We ran r2SCAN meta-GGA on CrP4 (space group Cc) and found that its P–P nearest-neighbor distance is 2.18 Å and its nearest-neighbour Cr–P distance is 2.29 Å.
We ran r2SCAN+rVV10 on NaSmCl4 (space group P-1) and found that its nearest-neighbour Sm–Cl distance is 2.63 Å and its nearest-neighbour Na–Cl distance is 2.72 Å.
When BaMnSi2S6 (space group C2/c) is calculated with r2SCAN meta-GGA, the nearest-neighbour Si–S distance is 2.08 Å, the nearest-neighbour Mn–S distance is 2.56 Å and the nearest-neighbour Ba–S distance is 3.13 Å.
When Cd3BeTe4 (space group I-42m) is calculated with r2SCAN+rVV10, the nearest-neighbour Be–Te distance is 2.46 Å and the nearest-neighbour Cd–Te distance is 2.81 Å.